Calculated properties

| crystal | symmetry | functional | calculated band gap [eV] | experiment |
|---|---|---|---|---|
| V2OSe2 | I4/mmm | hybrid DFT (HSE06) | 0.64 | - |
| PdVF6 | P-1 | r2SCAN+U | 1.19 | - |
| Cs3Cr4O12 | R3 | DFT (r2SCAN) | 1.42 | - |
| cubic perovskite KPaO3 | - | hybrid DFT (HSE06) | 5.03 | - |
| Rb2CuInCl6 | Fm-3m | hybrid DFT (HSE06) | 1.23 | - |
| SrO | P63/mmc | hybrid DFT (HSE06) | 4.00 | SrO (Fm-3m): band gap = 5.8 eV |
| LiSiBO4 | P1 | HSE06 with spin-orbit coupling | 8.46 | - |
| Na2Li3AuS3 | C2/m | DD-r2SCANH with spin-orbit coupling | 4.04 | - |
| K4Ag2Te3 | Cmcm | hybrid DFT (HSE06) | 2.70 | - |
| KTa2O4F3 | I4/mmm | hybrid DFT (HSE06) | 3.56 | - |
| Rb2CuTaSe4 | Fddd | hybrid DFT (HSE06) | 2.92 | - |
| NaLiGa2Te4 | I-4 | hybrid DFT (HSE06) | 2.46 | - |
| CoO(OH) | Cmc2_1 | HSE06+D3 | 3.37 | - |
| GaSe | C2/m | DD-r2SCANH with spin-orbit coupling | 2.88 | GaSe (phase not stated): band gap = 2.05 eV (298 K) |
| BaSr4O5 | I4/m | DD-r2SCANH with spin-orbit coupling | 5.20 | - |
| cubic perovskite RbHgF3 | Pm-3m | hybrid DFT (HSE06) | 2.32 | - |
| As2TeSe2 | Cm | hybrid DFT (HSE06) | 0.89 | As2TeSe2 (amorphous): optical gap = 1.0 eV (298 K, photon energy where absorption coefficient is about 8 cm-1, optical transmission) |
| CsSi | C2/c | DD-RSH-CAM with spin-orbit coupling | 2.53 | - |
| RaCu2S2 | I4/mmm | DFT (r2SCAN) | 0.97 | - |
| CsFe4Sb12 | Im-3 | DFT (r2SCAN) | 0.00 | - |
| Hg2HfF6 | C2/m | hybrid DFT (HSE06) | 4.15 | - |
| Na5VO4F2 | P2_1/c | DFT (r2SCAN) | 4.42 | - |
| Mg2MnN3 | Cmc21 | hybrid DFT (HSE06) | 1.85 | - |
| Fe7Ga | Fm-3m | DFT (r2SCAN) | 0.00 | - |